Relaxed structures from a DFT study of the gas-phase oxidative addition Ir(CH2CHCH2)(CO)3 + SiH2Cl2 → IrH(CH2CHCH2)(SiHCl2)(CO)3

They can include metastable forms and fragments. Learned potentials proposed many of the starting structures.

A free molecule (6 C, 2 Cl, 7 H, 1 Ir, 3 O and 1 Si atoms, singlet), relaxed in ωB97X-D3(BJ):
20
pbc="F F F"
Ir -0.993 0.341 0.284
C 1.173 0.307 0.072
H 1.533 -0.733 0.027
H 1.615 0.744 0.979
C 1.642 1.058 -1.135
H 1.491 2.145 -1.113
C 2.197 0.502 -2.217
H 2.36 -0.58 -2.282
H 2.512 1.107 -3.072
C -0.675 1.284 1.942
O -0.439 1.842 2.898
C -2.941 0.329 0.477
O -4.069 0.304 0.594
C -0.982 -0.517 -1.449
O -0.926 -1.023 -2.461
Cl -2.407 -2.701 2.007
Si -0.663 -1.785 1.362
H 0.011 -2.81 0.529
Cl 0.54 -1.625 3.041
H -0.978 1.809 -0.484

A free molecule (6 C, 2 Cl, 7 H, 1 Ir, 3 O and 1 Si atoms, singlet), relaxed in ωB97X-D3(BJ):
20
pbc="F F F"
Ir -1.01 -0.377 0.125
C 1.158 -0.279 0.027
H 1.552 -1.29 -0.163
H 1.571 0.028 1.001
C 1.632 0.656 -1.04
H 1.447 1.723 -0.856
C 2.229 0.291 -2.179
H 2.434 -0.762 -2.406
H 2.539 1.03 -2.924
C -0.793 -1.971 1.273
O -0.615 -2.853 1.962
C -2.947 -0.186 0.291
O -4.065 -0.029 0.388
C -0.91 -1.188 -1.701
O -0.785 -1.567 -2.76
Cl 0.098 0.215 3.602
Si -0.619 1.137 1.89
H 0.386 2.174 1.582
Cl -2.299 2.181 2.495
H -1.003 1.068 -0.606
